Calculated properties

When Sc_Al in NiAl(100) (Al termination, depth 2.9 Å) is calculated with rev-vdW-DF2, the height of Sc relative to the top atomic plane of the clean surface is -2.80 angstrom, the displacement Δr of Sc from its nominal lattice site is 0.05 angstrom, the minimum Sc–Ni interatomic distance is 2.58 angstrom, the minimum Sc–Al interatomic distance is 2.89 angstrom, the Bader charge on Sc is 1.34 e and the largest host-lattice atomic displacement u$_{max}$ is 0.15 angstrom.